Simulation summary

HfRuNiSi2 (I-4m2), (100) surface, 5.7 Å film by r2SCAN+rVV10 (remark: doubtful: it includes the strain energy of another functional's geometry) => E_surf 2.72 J m-2
orthorhombic chromium zirconium tantalum carbide CrZrTaC3 (Imm2) by HSEsol => magnetic moment per atom 0.46 Bohr magnetons per atom
Sn4Cd2Te3S3 (Amm2) by HSE06 => E_form -0.31 eV/atom
trigonal rubidium sodium rhodium chloride Rb2NaRhCl6(11-20) surface (P-3m1), 10.4 Å thick by SG4 => E_vac − E_VBM 5.50 eV